DFT results

Q: What does r²SCAN+rVV10//rev-vdW-DF2 give for Ni(EtCp)2 adsorbed on Al-terminated Ni2Al3(10-11) (remark: the same calculation in rev-vdW-DF2 missed its lab check on binding energies)?
A: The ΔG_ads (harmonic approximation, 200 °C, 10 Pa) is -0.21 eV, the ΔG_ads (harmonic approximation, 300 °C, 10 Pa) is 0.12 eV and the ΔG_ads (harmonic approximation, 400 °C, 10 Pa) is 0.44 eV.

Q: What does rev-vdW-DF2 give for SiBr3N(CH3)2/C54-TiSi2(131) (Si/Ti-terminated, axis convention a < b < c) (remark: this method missed its lab check on binding energies; some starts fell apart, so it may be short-lived)?
A: The ΔG_ads (harmonic approximation, 200 °C, 10 Pa) is 0.04 eV, the ΔG_ads (harmonic approximation, 300 °C, 10 Pa) is 0.32 eV and the ΔG_ads (harmonic approximation, 400 °C, 10 Pa) is 0.60 eV.

Task: estimate the optB88-vdW//rev-vdW-DF2 result for CO2 adsorbed on Al/Cu-terminated θ-CuAl2(101) (remark: the same calculation in rev-vdW-DF2 missed its lab check on binding energies).
Answer: ΔG_ads (harmonic approximation, 200 °C, 10 Pa) 0.36 eV, ΔG_ads (harmonic approximation, 300 °C, 10 Pa) 0.61 eV and ΔG_ads (harmonic approximation, 400 °C, 10 Pa) 0.85 eV

Task: estimate the optB88-vdW//rev-vdW-DF2 result for Hacac adsorbed on Al/Cu-terminated η2-CuAl(001) (axes b < c < a) (Hacac: acetylacetone (enol)) (remark: the same calculation in rev-vdW-DF2 missed its lab check on binding energies).
Answer: ΔG_ads (harmonic approximation, 200 °C, 10 Pa) -1.09 eV, ΔG_ads (harmonic approximation, 300 °C, 10 Pa) -0.78 eV and ΔG_ads (harmonic approximation, 400 °C, 10 Pa) -0.47 eV

Task: estimate the optB88-vdW//rev-vdW-DF2 result for Al(N(CH3)2)Cl2 adsorbed on Al/Ru-terminated RuAl(110) (remark: the same calculation in rev-vdW-DF2 missed its lab check on binding energies).
Answer: ΔG_ads (harmonic approximation, 200 °C, 10 Pa) -1.26 eV, ΔG_ads (harmonic approximation, 300 °C, 10 Pa) -0.96 eV and ΔG_ads (harmonic approximation, 400 °C, 10 Pa) -0.67 eV